DFT results

r2SCAN meta-GGA gives the (100) BaAsF10B surface (space group Pnma, orthorhombic) an IP of 10.26 eV.
GGA-PBEsol gives a (110)-oriented surface of Ta4MoAs4 (tantalum molybdenum arsenide) (space group I4/m, tetragonal) an E_surf of 1.12 J/m2.
r2SCAN meta-GGA predicts that the Ca-Ag-Ga compound CaAg3Ga2 (space group Cmmm, orthorhombic) has a net spin moment of 0.00 μB/atom.
DD-r²SCANH with spin-orbit coupling gives KGaTe2 (potassium gallium telluride) (space group I-42d, tetragonal) a calculated bandgap of 2.45 eV.
GGA-PBEsol gives Y2Fe2Ga2C (space group C2/m) a volumetric mass density of 6.57 g/cm³, an energy relative to competing phases of -19 meV per atom and a total density of states (TDOS) at EF of 0.49 per eV per atom.
r2SCAN meta-GGA predicts that Pd4SiSb (space group Pnma, orthorhombic) has an incompressibility of 146 GPa.
r2SCAN meta-GGA predicts that a (101)-oriented surface of Er-Ni-Ir compound ErNiIr (space group Imma, orthorhombic) (ISPIN = 1) has an E_surf of 2.03 J/m2.
r²SCAN+D4 gives the (401) VSCl surface (space group C2/m, monoclinic) an E_surf of 0.22 J/m2.
r2SCAN meta-GGA predicts that Pd7CdAs2 (palladium cadmium arsenide) (space group I4/mmm, tetragonal) has an incompressibility of 151 GPa.
r2SCAN meta-GGA predicts that BaSc2O4 (barium scandium oxide) (space group C2/c, monoclinic) has a formation energy from the elements of -3.60 eV per atom.
r2SCAN meta-GGA predicts that a (001)-oriented surface of SrInAs (strontium indium arsenide) (space group Pnma, orthorhombic) has a molecular N2 adsorption energy (DFT, r2SCAN) of -0.23 eV.
the study of adsorption in HSE06+D4 (starting from r²SCAN's structures) predicts that a (001)-oriented surface of CaPt3As (calcium platinum arsenide) (space group P4/nmm, tetragonal) has a HSE06+D4 adsorption energy of sulfur of -2.153 eV.
HSE06 hybrid DFT gives Ba2BiGa11O20 (barium bismuth gallium oxide) (space group Cm, monoclinic) a calculated direct gap Eg^dir of 4.96 eV and a calculated band gap including spin-orbit coupling of 4.61 eV.
r2SCAN meta-GGA gives the (112) MgCaGeO4 surface (space group Pnma, orthorhombic) (remark: perhaps lowered by a distortion) an E_surf of 1.22 J/m2.
r2SCAN meta-GGA predicts that LaZr4N5 (space group I4/m) has a mean atomic volume of 13.2 Å3/atom.
r²SCANh gives Bi7LaSi8O28 (space group C2, monoclinic) a formation energy from the elements of -2.39 eV per atom.
r2SCAN meta-GGA predicts that TlHg4Se5 (thallium mercury selenide) (space group R3m, rhombohedral) has a net spin moment of 0.00 μB/atom.
r2SCAN meta-GGA gives Sc4S3 (scandium sulfide) (space group Cmmm, orthorhombic) a formation energy from the elements of -1.81 eV per atom.
r2SCAN meta-GGA predicts that Hf5CN4 (space group R-3m, rhombohedral) has a volumetric mass density of 13.54 g/cm³, an energy relative to competing phases of 28 meV per atom, a cohesive energy Ec of 7.61 eV per atom and a total density of states (TDOS) at EF of 0.27 per eV per atom.
r2SCAN meta-GGA predicts that Hf4NiN2 (space group Cmcm) has a net spin moment of 0.00 μB/atom.
GGA-PBEsol gives a (110)-oriented surface of Y-Cu-In compound Y12Cu5In (space group Immm, orthorhombic) an electron work function of 3.44 eV.
r2SCAN meta-GGA gives Zn8PdSc15O32 (zinc palladium scandium oxide) (space group C2/m, monoclinic) (remark: the magnetic order is undecided) a maximum on-site magnetic moment of 0.54 μB, a magnetization of 0.02 T and an energy of the lowest non-ferromagnetic order relative to the ferromagnetic state of 0.0 meV per magnetic atom.
r2SCAN meta-GGA predicts that the Zr-Cu compound Zr4Cu3 (space group I4/mmm, tetragonal) has a shear modulus of 47 GPa and an E of 123 GPa.
r²SCAN+rVV10 gives Na3AlP2 (space group Ibam) a calculated bandgap of 1.85 eV.